Calculated properties

α-cristobalite SiO2(101) with 4.9 single silanols per nm², reaction O-WF5* + AlEt3 → O-WEtF4* + AlEt2F (ligand swap with a co-reactant; following O-H* + WF6 → O-WF5* + HF; the grafted W is bonded to one O of the surface), 1.63 nm² cell by r²SCAN+rVV10 => zero-point correction to the adsorption energy before reaction 0.01 eV, zero-point correction to the reaction energy (from the separated reactants to the separated products) 0.01 eV
otherwise H-covered Si(001)-2×1 with unrebonded SB steps, reaction Si2H6(g) → SiH3* + SiH3* (dissociative adsorption) at two neighbouring atoms of a step's edge (bare Si and bare Si), 4.73 nm² cell by r²SCAN+rVV10 => zero-point correction to the adsorption energy before reaction 0.03 eV, zero-point correction to the reaction energy (from the separated reactants to the product) 0.07 eV
hydroxylated monoclinic HfO2(-111), with 2.3 terminal OH and 2.3 bridging OH per nm², reaction O-H* + Si(nPr)Cl3 → O-Si(nPr)Cl2* + HCl (first ligand exchange), 1.31 nm² cell by r²SCAN+rVV10 (remark: that state lies past the path's highest saddle) => zero-point correction to the adsorption energy before reaction 0.04 eV